When the N_O defect in bixbyite indium sesquioxide (Ia-3, #206) (charge +2, spin 1/2, about C1 symmetry, nucleus: In with 5 O at 2.09 to 2.21 Å and 1 N at 2.32 Å, 2.32 Å from the atom with the most spin) is calculated with DD-PBE0 on HSE06 geometries, the quadrupolar coupling constant CQ of ¹¹⁵In is 266 MHz and the Voronoi atomic spin population ρ is 0.011 electrons.